Simulation summary

Crystal	Space group	Method	Remark	Result	measured
hexagonal Cs6YSc2As3Se3	P-62m	PW91	doubtful: it includes the strain energy of another functional's geometry	energy of mixing from Cs2YAsSe and Cs2ScAsSe in the P-6m2 structure -1.969 meV/atom	-
Ge	-	DFT-PBEsol	-	density of states within about 0.4 eV of the Fermi level 0.039 states/eV per atom; shear modulus (Hill average) 47.08 GPa; Young's modulus (Hill average) 114.8 GPa; elastic constant C11 114.7 GPa; elastic constant C12 44.76 GPa; elastic constant C44 57.48 GPa	shear modulus = 52 GPa (diamond cubic, 300 K, square root of c44(c11-c12)/2 from single-crystal constants), Young's modulus = 132 GPa, C11 = 128.5 GPa (single crystal, 298 K, adiabatic), C12 = 48.3 GPa (single crystal, 298 K), C44 = 68 GPa (diamond, 300 K)